Computed values

## initially clean a-InGaZnO4 carrying 7.7 HF per square nanometre, recoil ejection of H2O from the surface, 1.765 eV of recoil energy imparted along the outward normal to the entire H2O moiety, attached via 1 O–Zn bond with its O lying 0.65 Å beneath the topmost atom, 1.16 nm² simulation cell, 0 K, single run
r2SCAN molecular dynamics results
remark: may be off, as the trajectory didn't conserve energy well; a learned potential made the glass
kinetic energy of the H2O along the normal (at 13.3 fs): 1.33 eV
kinetic energy of the H2O along the normal (at 26.8 fs): 0.93 eV
kinetic energy of the H2O along the normal (at 44.8 fs): 0.68 eV
kinetic energy of the H2O along the normal (at 64.3 fs): 0.54 eV
kinetic energy of the H2O along the normal (at 85.3 fs): 0.46 eV
kinetic energy of the H2O along the normal (at 109.3 fs): 0.40 eV

## amorphous HfO2 with 6.7 OH per nm², then modified (added HF: 6.7 per nm²), recoil ejection of H2O from the surface, H2O given 1.017 eV along the outward surface normal as one unit, without covalent bonds to the substrate, H the outermost atom, 1.19 nm² cell, T = 0 K, one MD run
r2SCAN molecular dynamics results
remark: may be off, as the trajectory didn't conserve energy well; a learned potential made the glass
kinetic energy of the H2O along the normal (at 16.3 fs): 0.83 eV
kinetic energy of the H2O along the normal (at 34.3 fs): 0.58 eV
kinetic energy of the H2O along the normal (at 56.8 fs): 0.40 eV
kinetic energy of the H2O along the normal (at 82.3 fs): 0.30 eV
kinetic energy of the H2O along the normal (at 112.3 fs): 0.24 eV